Calculated properties

* ScFeGe [P-62m]: PET-OMat-S (machine-learned potential) (remark: doubtful: it relaxed to a cell whose proportions differ from the given one's by over 8%) mean atomic volume 16.0 Å³/atom
* Cr2WMoN4 [P3m1], biaxial ε_∥ = +0.8%, (0001) plane: DFT-PBEsol N(E) within ~0.4 eV of E_F 0.603 states/eV per atom